Computed values

r2SCAN+rVV10 predicts that the reaction La-O + NH3 → La-NH2 + H-O of one molecule with one La-O bond in glassy La2O3 (representative La–O bond of 2.34 Å, attacked La 7-coordinated by O, leaving O bonded to 4 La at 96°, 102° and 102° to the bond, pristine glass before the molecule arrives) (remark: a learned potential made the glass) has a Bader charge of the attacked La of 2.07 e and a Bader charge of the leaving O of -1.38 e.
r2SCAN+rVV10 gives the reaction La-O + H2S → La-SH + H-O of one molecule with one La-O bond in glassy La2Si2O7 (reactant state with adjacent molecule, typical La–O bond 2.43 Å, attacked La with 6 O, leaving O bonded to 1 Si and 2 La, angles to the bond 116° and 136°) (remark: a learned potential made the glass; other bonds change too) a Bader charge of the attacked La of 2.22 e, a Bader charge of the leaving O of -1.53 e, a Bader charge of the molecule's S of 0.01 e and a Bader charge of the transferred H of 0.02 e.